[ωB97M-V/SMD//B3LYP-D4] SiF3-OSi(OH)3 cluster model of SiO2 at the third transition state of silicon–oxygen bond scission by HF2⁻ in water, no further explicit waters, etchant at 1 mol/L, associative path; at this point: Si-O breaks: Si-O Wiberg bond order (bond to the leaving group) = 0.04, IAO partial charge of the central Si = 2.08 e, intrinsic atomic orbital (IAO) charge of the departing oxygen = -0.90 e